{"formula": "D022 Al3V(100) slab", "case": "7.5-Å-thick slab", "xc": "WC", "remark": "doubtful: it includes the strain energy of another functional's geometry", "surface formation energy [J/m²]": 2.06}
{"formula": "As4Ga4InP", "sg": "I-4", "xc": "GFN1-xTB (tight binding)", "polycrystalline transverse sound velocity [km/s]": 2.402, "Θ_D (elastic) [K]": 277.3}